First-principles data

Within DFT-r2SCAN, a neutral magnesium-site vacancy ($\mathrm{V_{Mg}}$) (site 3 of 3) in CaMg$_6$ZnO$_8$ (P4/mmm, no. 123) (cell size N$_{atoms}$ = 32) (remark: doubtful: the moment doesn't fit the electron count, so bands are partly filled on this k-mesh) is found to have a total magnetic moment per cell of 1.778 Bohr magnetons and a highest spin magnetic moment among all atomic sites of 0.202 Bohr magnetons.